Within r2SCAN + spin-orbit coupling, electron transport in strontium gallium selenide (SrGa2Se4) [Cccm] is found to have a Seebeck coefficient at 600 K (doping 1e+18 per cm³) of -459 μV/K, a Seebeck coefficient at 600 K (doping 1e+19 per cm³) of -266 μV/K and a Seebeck coefficient at 600 K (doping 1e+20 per cm³) of -115 μV/K. Within r2SCAN+U and HSE06, nickel manganese chromium oxide (NiMnCr2O6) [R3] (remark: signs depend on the cell's orientation) is found to have a piezoelectric stress coefficient (e11) of 0.22 C/m², a piezoelectric stress coefficient (e14) of 0.10 C/m², a piezoelectric stress coefficient (e15) of 0.18 C/m², a piezoelectric stress coefficient (e22) of 0.07 C/m², a piezoelectric stress coefficient (e31) of 0.01 C/m² and a piezoelectric stress coefficient (e33) of 0.06 C/m². chromium titanium molybdenum oxide (CrTiMoO6) [P42nm] was studied in r2SCAN+U, where its rms displacement along one axis at 298 K (Cr) equals 0.055 Å, its rms displacement along one axis at 298 K (Ti) equals 0.079 Å, its rms displacement along one axis at 298 K (Mo) equals 0.063 Å and its rms displacement along one axis at 298 K (O) equals 0.069 Å. Electrons in RbSn2Br5 [I4/mcm] was studied in r2SCAN + spin-orbit coupling, where its Seebeck coefficient at 600 K (doping 1e+18 per cm³) equals -553 μV/K, its Seebeck coefficient at 600 K (doping 1e+19 per cm³) equals -355 μV/K, its Seebeck coefficient at 600 K (doping 1e+20 per cm³) equals -163 μV/K and its Seebeck coefficient at 600 K (doping 1e+21 per cm³) equals -71 μV/K. Sr4BiSbO [I4mm] was studied in r2SCAN+rVV10, where its isochoric specific heat at 298 K equals 0.240 J/(g K). Positive charge carriers (holes) in SrGe(PO4)2 [C2/c] was studied in r2SCAN + spin-orbit coupling, where its highest power factor over relaxation time (300 K) equals 12 ×10¹⁰ W/(m K² s), its highest power factor over relaxation time (600 K) equals 25 ×10¹⁰ W/(m K² s) and its highest power factor over relaxation time (900 K) equals 31 ×10¹⁰ W/(m K² s). Positive charge carriers (holes) in LiH2C5O4 [P-1] was studied in r2SCAN + spin-orbit coupling (remark: The holes are so heavy that they may hop rather than move in bands, which the calculation assumes), where its Seebeck coefficient at 300 K (doping 1e+18 per cm³) equals 713 μV/K, its Seebeck coefficient at 300 K (doping 1e+19 per cm³) equals 514 μV/K, its Seebeck coefficient at 300 K (doping 1e+20 per cm³) equals 318 μV/K and its Seebeck coefficient at 300 K (doping 1e+21 per cm³) equals 130 μV/K. sodium calcium ruthenium oxide (NaCa3RuO6) [R-3c] was studied in DFT (r2SCAN), where its highest phonon frequency equals 684 cm-1, its mean phonon frequency equals 322 cm-1, its Debye temperature of the mean phonon frequency equals 617 K, its widest phonon gap equals 43 cm-1, its zero point energy equals 59.8 meV/atom and its isochoric specific heat at 298 K equals 0.649 J/(g K).